We ran r2SCAN+rVV10 on C6H12O2N2 in P-1 and found that its effective mass mn* for electrons 15° away from [1−10] is 0.69 m_e, its effective mass mn* for electrons 12° away from [111] is 1.1 m_e and its effective mass mn* for electrons 21° away from [11−1] is 4.5 m_e.
We ran DFT-r2SCAN on La4CTe in C2/c, #15 and found that its number of electrons in occupied 5d states per La atom is 2.2, its number of electrons in occupied 4f states per La atom is 0.2, its occupied La 4f band centre relative to EF is -1.55 eV, its number of electrons in occupied 2p states per C atom is 3.0, its occupied C 2p band centre relative to EF is -2.03 eV and its number of electrons in occupied 5s states per Te atom is 1.6.
We ran DFT-r2SCAN on Ni9Al2Si in P4/mmm, #123 and found that its logarithmic volume derivative of the magnetic moment is 1.18 and its incompressibility K is 213 GPa.
We ran DFT-r2SCAN on HfCuGe2 in P4/nmm, #129 and found that its number of electrons in occupied 5d states per Hf atom is 3.3, its occupied Hf 5d band centre relative to EF is -2.60 eV, its number of electrons in occupied 3d states per Cu atom is 9.7, its occupied Cu 3d band centre relative to EF is -3.41 eV, its number of electrons in occupied 4s states per Ge atom is 1.4 and its occupied Ge 4s band centre relative to EF is -8.83 eV.
We ran r2SCAN+rVV10 on C4H22Cl3O10Pr in P-1 and found that its C45 is -2.9 GPa, its C46 is -1.7 GPa and its C56 is 1.2 GPa.
When C18H11IN2O in P-1 is calculated with r2SCAN+rVV10, the average Bader charge of C is 0.15 e, the average Bader charge of H is 0.08 e, the average Bader charge of O is -1.19 e, the average Bader charge of N is -1.28 e and the average Bader charge of I is 0.14 e.
We ran DFT-r2SCAN on MnAl2Se2S2 in C2, #5 and found that its highest spin moment in any atom-centred sphere is 4.24 Bohr magnetons.
When PtV2S6 in C2/m, #12 is calculated with r2SCAN+rVV10, the C11 is 49.9 GPa, the C12 is 12.2 GPa, the C13 is 20.9 GPa, the C22 is 166 GPa, the C23 is 43.9 GPa and the C33 is 185 GPa.
We ran DFT-r2SCAN on BaAl2O4 in Pnma and found that its energy above the convex hull is 321 meV atom⁻¹, its cohesive energy (E_coh) is 5.95 eV per atom and its calculated density is 5.15 g/cm3. Measurements on BaAl2O4 (P63) find a density of 3.99 g/cm³.
When Yb2Au3Sn2 in R-3m, #166 is calculated with DFT-r2SCAN, the reflectivity for light of wavelength 450 nm is 57 %, the reflectivity for light of wavelength 550 nm is 62 %, the reflectivity for light of wavelength 633 nm is 58 % and the reflectivity for light of wavelength 650 nm is 57 %.
We ran r2SCAN+rVV10 on C14H12CuN4O4 in C2/c, #15 and found that its effective density of states at the valence band edge at 300 K is 1.1e+21 cm⁻³, its E(VB) − E(VB−1) in the spin channel of the valence-band maximum is 0.00 eV and its energy separation between the spin-up and spin-down valence-band maxima is 0.61 eV.
When MgAu6Ga in P4/mmm, #123 is calculated with DFT-r2SCAN, the shear modulus μ is 11.1 GPa, the modulus of elasticity in tension is 32.4 GPa, the Poisson ratio (ν) is 0.46, the calculated density is 15.3 g/cm3, the incompressibility K is 127 GPa and the universal elastic anisotropy index is 1.9.